DFT results

* W3MoS5Se3 in No. 156, As replacing Se (site 1 of 3), 1 of 9 replaced: PBE+D3(BJ) substitution energy 1.47 eV
* Cu7AgCd4 in No. 38: PBE+D4 (remark: doubtful: it includes the strain energy of another functional's geometry) Cu2Cd–Ag2Cd mixing energy (P63/mmc endmembers as reference) 17.31 meV/atom
* Zr3TiSe8 in Pmm2, sheet, 1 layer: PBE+D3(BJ) formation energy -1.05 eV per atom
* HfZr2N3 in No. 71: PET-OMAD-S (machine-learned potential) bulk modulus 250 GPa
* BaCaMoWO8 in I-4: PET-OMat-S (machine-learned potential) elastic Debye temperature θ_D 286.1 K
* ordered Ge1.5Si1.5N4 in No. 6, Ce replacing Si (site 2 of 3), 1 of 6 replaced: PBEsol calculated widest DOS gap near the Fermi level E_F 1.493 eV, calculated highest occupied to lowest unoccupied eigenvalue gap 1.493 eV
* TaSiCSn in No. 25: PBE unit-cell edge length a 2.996 Å, lattice parameter b 3.101 Å, lattice parameter c 7.345 Å
* Li4SrN2 in I41/amd: MACE-MPA-0+D3(BJ) (machine-learned potential) cell volume per atom 13.2 Å^3/atom
* CuSnO2 in No. 99, freestanding sheet, 1 layer thick: PBE+D3(BJ) formation energy -0.73 eV per atom
* MgLa2TiO6 in P21/c, (010) surface, 11.1 Å film: PBE (remark: doubtful: it includes the strain energy of another functional's geometry) surface energy γ 1.05 J/m²
* LiNiOS in R3m, (11-20) surface, 4.6 Å film: PBE work function φ 4.69 eV
* Sr2TiRuO6 in P4/mmm, La substituting for Sr, 1 in 8: PBE density of electronic states g(E) within roughly 0.4 eV on either side of the Fermi level 0.332 states/eV per atom